Computed values

compound & space group & system & theory & remark & result \\
\hline
tetragonal CaC2 & I4/mmm, tetragonal & C monovacancy (VC) & r2SCAN with HSE06 band edges & - & number of unpaired electrons in the +1 charge state 1; number of unpaired electrons in the 0 charge state 2 \\
MnAlCrO4 & Imma & (001) surface, ending in half a plane of Mn over 2 O and 2 Cr, from the bulk band edges & HSE06 & - & conduction band minimum below the vacuum level 1.34 eV \\
(011) Co3B2O6 kotoite surface & - & O-terminated, with CoO beneath & r2SCAN+U & - & γ_surf 0.66 J m-2 \\
(001) weberite-type GaNiAg2F7 surface & - & terminated by 4 F, with Ag2Ga2 beneath, from the bulk band edges & r2SCAN+U & - & ionization potential (IP) 6.38 eV \\
MnPt2Se6 & C2/m & - & HSE06 & - & computed energy band gap of an isolated layer 0.95 eV \\
rutile SnO2 & P42/mnm & In on Sn's site next to In on Sn's site & HSE06 & another spin is within 0.1 eV & total magnetization for charge state q = +1 1 μB \\
monoclinic Ba3As2P4O16 & C2/c, monoclinic & Sn atom occupying an As lattice site (SnAs) & r2SCAN with HSE06 band edges & further charges may be stable & zero-phonon line for electron capture in charge state 0 3.84 eV; Franck–Condon shift for electron capture at charge 0 1.64 eV; avg. phonon energy (e⁻ capture at q = 0) 63 meV; Huang–Rhys factor S (lower bound, electron capture, q = 0) 26.1; classical electron capture barrier for charge state 0 0.74 eV; emission peak energy for radiative electron capture in charge state 0 2.20 eV \\
hexagonal La2O3 & - & diffusion of the Sn(La)-V(La) complex, charge state -2 & HSE06 & this method missed its lab check & migration energy within the (0 0 1) plane 1.42 eV \\
orthorhombic Ga6Ba2O11 & Pnnm, orthorhombic & Cl atom occupying an O lattice site (ClO), Wyckoff site 4g, x = 0.06, y = 0.3, z = 0 & HSE06 & further charges may be stable & transition level (+1/-1) above E_v 4.09 eV; transition level (+1/-1) below E_c 0.45 eV \\
monoclinic As2Se2S & C2/m, monoclinic & antisite Se on the S sublattice (SeS) & r2SCAN+rVV10 with HSE06 band edges & - & transition level (0/-2) above E_v 0.85 eV; transition level (0/-2) below E_c 0.26 eV \\
(10-12) hexagonal AuScGe surface & P63mc, hexagonal & terminated by half a plane of Au, with Ge and 2 Sc beneath & r²SCAN & - & work function φ 3.82 eV \\
monoclinic SiS2 & P21/c, monoclinic & S monovacancy (VS), Wyckoff 4e, x = 0.25, y = 0.14, z = 0.49 & r2SCAN+rVV10 with HSE06 band edges & - & emission bandwidth at 300 K for hole capture by a center of charge -1 0.51 eV \\